{"compound": "Mn3LaGe2", "space_group": "#194", "method": "r²SCAN", "ρ × λ (worst axis) [×10⁻¹⁶ Ω m²]": 23.0, "transport spin polarization [%]": 22}